First-principles data

## Ca₄AuCu in I422, +2% biaxial strain in the (001) plane, other dimensions held
HSE06 results
D(E) averaged from about 0.2 eV below to about 0.2 eV above E_F: 0.597 states/eV per atom
strain energy E_s: 5.738 meV/atom
average in-plane stress (σ_xx + σ_yy)/2 (tensile > 0): 1.344 GPa

## Hf₂TaCN₂ in I4mm, on the lattice of Hf2ZrCN2
r2SCAN results
D(E) averaged from about 0.2 eV below to about 0.2 eV above E_F: 0.277 states/eV per atom
polarization-averaged intraband plasma energy: 6.481 eV
basal-plane Drude plasma energy ħω_p: 7.622 eV
intraband plasma energy for polarisation parallel to the c axis: 3.133 eV
direction-averaged resistivity scaling figure of merit (ρ_0λ): 9.876 10⁻¹⁶ Ω m²
ρλ perpendicular to the c-axis: 7.412 10⁻¹⁶ Ω m²